[HSE06] SnGe2Si4 [Imm2], neutral Si vacancy (site 7 of 8), 28-atom cell: calculated ε(lowest unoccupied) − ε(highest occupied) = 0.000 eV
[LDA] GaAl₃PSb₃ [Amm2]: calculated ε(lowest unoccupied) − ε(highest occupied) = 0.184 eV